With r²SCAN+rVV10, we obtain for the etch step (*Ge)2(*GeH)GeF + HF(g) + H2O(g) → (*Ge)(*GeH)GeF2 + *GeH + H2O(g) (HF breaking the Ge-Ge back bond, with H2O as the proton's relay) on hydrogen-passivated Ge(100)-2×1 surface with one hydrogen atom on each dimer atom (1.28 nm² cell) a length of the new Ge-F bond in the product of 1.75 Å and a length of the new Ge-H bond in the product of 1.54 Å.